Computed values

r²SCAN-L gives tetragonal V-Rh-In compound V5RhIn2 (space group #115) (+3% shear strain between [100] and [001]) a DOS within ~0.2 eV of EF of 0.723 states/eV per atom.

r²SCAN gives monoclinic Nb-Co compound Nb2Co7 (space group #12) (+0.8% biaxial strain in the (100) plane) a DOS within ~0.2 eV of EF of 1.164 states/eV per atom, a spin polarisation in the vicinity of the Fermi level of -50.07 % and a maximum site-projected spin moment of 1.595 μ_B.

BLYP+SOC gives tetragonal VMnCoGe (vanadium manganese cobalt germanide) (space group #99) a DOS within ~0.2 eV of EF of 0.833 states/eV per atom.

HSE06 gives tetragonal CaYPd4Si2P2 (space group #99) (+3% uniaxial strain along [110]) a DOS within ~0.2 eV of EF of 0.285 states/eV per atom.

r²SCAN predicts that tetragonal LaPtGaN (lanthanum platinum gallium nitride) (space group #129) (+2.4% uniaxial strain along [100], other dimensions held) has a DOS within ~0.2 eV of EF of 0.314 states/eV per atom, an energy difference ΔE with respect to the unstrained lattice of 5.134 meV atom⁻¹ and a σ_uniaxial (tensile > 0) of 3.949 GPa.

LDA predicts that orthorhombic Y-Co compound YCo (space group #63) (-1% uniaxial strain along [100]) has a DOS within ~0.2 eV of EF of 1.051 states/eV per atom and a mean Fermi velocity ⟨vF⟩ of 1.698 10⁵ m/s.

optB88-vdW gives orthorhombic KCaNb2O6 (potassium calcium niobium oxide) (space group #65) (+3% shear strain between [010] and [001]) a DOS within ~0.2 eV of EF of 0.181 states/eV per atom.

r²SCAN+rVV10 predicts that tetragonal Cr-Rh compound CrRh5 (space group #123) (+2.4% uniaxial strain along [100]) has a DOS within ~0.2 eV of EF of 1.119 states/eV per atom.

LDA predicts that monoclinic RbKCo4Te4 (rubidium potassium cobalt telluride) (space group #12) (spins alternating (110) planes) has a DOS within ~0.2 eV of EF of 1.047 states/eV per atom and a maximum site-projected spin moment of 0.000 μ_B.

HSEsol predicts that cubic Ag2CaGe (silver calcium germanide) (space group #225) has a DOS within ~0.2 eV of EF of 0.149 states/eV per atom, an arithmetic mean of the Voigt and Reuss shear moduli of 9.12 GPa, an aggregate Young's modulus Y (VRH) of 26.20 GPa, a second-order elastic constant C11 of 70.54 GPa, a second-order elastic constant C12 of 67.64 GPa and a second-order elastic constant C44 of 23.88 GPa.

r²SCAN predicts that Pd3Si4 (space group C2/m) (-1% biaxial strain in the (001) plane) has a DOS within ~0.2 eV of EF of 0.312 states/eV per atom and a mean biaxial stress (tension positive) of -1.558 GPa.

M11-L predicts that orthorhombic Hf-Rh compound HfRh5 (space group #65) has a DOS within ~0.2 eV of EF of 0.863 states/eV per atom.

PBEsol gives FeTi2Si2 (space group Immm) (+1.5% shear strain between [001] and [010]) a DOS within ~0.2 eV of EF of 0.720 states/eV per atom, an energy difference ΔE with respect to the unstrained lattice of 1.285 meV atom⁻¹ and a shear stress of 2.023 GPa.

PBEsol gives cubic Ba2MgMnO6 (barium magnesium manganese oxide) (space group #225) a DOS within ~0.2 eV of EF of 0.543 states/eV per atom, a spin polarisation in the vicinity of the Fermi level of 87.79 % and a maximum site-projected spin moment of 1.157 μ_B.

PBEsol gives orthorhombic IrCo2RuSi4 (iridium cobalt ruthenium silicide) (space group #47) a DOS within ~0.2 eV of EF of 0.568 states/eV per atom.

LAK gives tetragonal Y-Ti-V-Ir compound YTiVIr2 (space group #119) a DOS within ~0.2 eV of EF of 0.695 states/eV per atom.